{"formula": "tetragonal MgRh₄NiIn₂", "sg": "P4/mmm", "case": "neutral nickel vacancy defect (v_Ni), 32-atom cell", "xc": "PBEsol+DMFT", "largest lasting magnetic moment of any d shell in the paramagnetic regime [Bohr magnetons]": 0.714, "instantaneous d-shell moment (maximum over sites) [Bohr magnetons]": 1.146}
{"formula": "monoclinic Nb₅V", "sg": "C2/m", "case": "(100) surface plane, 14.5 Å film", "xc": "DFT (r2SCAN)", "electron work function [eV]": 3.68}